DFT results

PBE predicts that magnesium metatitanate (C2/m, No. 12) has a hole mass (harmonic mean over directions) of 2.642 m_e, a shear modulus (Hill average) of 35.59 GPa, a Young's modulus (Hill average) of 96.70 GPa, a Poisson's ratio (Hill average) of 0.358 and a longitudinal speed of sound in a polycrystal of 6.786 km/s. When MgTiO3 (ilmenite structure, R-3) is measured, the longitudinal speed of sound is 8.38 km/s (polycrystal).

PBEsol predicts that Sr2MoRuO6 (I4/m, No. 87) has a calculated smallest direct gap of 0.314 eV.

PBEsol gives La3Mg (Pm-3m, No. 221) a calculated band gap of 0.00 eV.

r2SCAN gives the (100) facet of W5Mo2 (Fmmm, No. 69) (thickness t = 4.7 Å) a calculated band gap of 0.00 eV.

optB86b-vdW predicts that TiRuO4 (Cmmm, No. 65) has a density of states within about 0.4 eV of the Fermi level of 0.569 states/eV per atom, a spin polarisation near the Fermi level of -31.52 % and a largest spin moment on one atom of 0.811 μB.

PBEsol gives neutral interstitial Ga (Ga_i) in Ga2AsBi (R3m, No. 160) (supercell size: 28 atoms) a density of states within about 0.4 eV of the Fermi level of 0.133 states/eV per atom.

PBE+D3 gives the (001) facet of orthorhombic lanthanum gallium oxide (thickness t = 11.0 Å) an electron affinity of 3.59 eV.

MEAM (force field) gives the (110) facet of CoNi4Al5 (P4/mmm, No. 123) (thickness t = 4.0 Å) a surface energy of 1.50 J/m2.